Simulation summary

UMn2Ge2 (space group I4/mmm), +3.6% biaxial strain in the (001) plane, other dimensions held by DFT-PBEsol -> density of states within about 0.2 eV of the Fermi energy 1.840 states/eV per atom, spin polarisation in the vicinity of the Fermi level 70.24 %, maximum site-projected spin moment 1.893 Bohr magnetons, strain energy 41.11 meV/atom, average in-plane stress (tensile positive) 10.56 GPa